First-principles data

When ZnS2 [Pa-3] is calculated with SCAN+rVV10, the mean atomic volume is 17 Å3/atom.
We ran r²SCAN+rVV10 on InCdCrF6 [#149] and found that its mean atomic volume is 17 Å3/atom.
We ran r²SCAN+rVV10 on HfZrSi [P63/mmc] and found that its mean atomic volume is 18 Å3/atom.
We ran r²SCAN-L on AuAgRh2Hf8 [#139] (ε_biax = -3% in the (110) plane) and found that its mean atomic volume is 19 Å3/atom.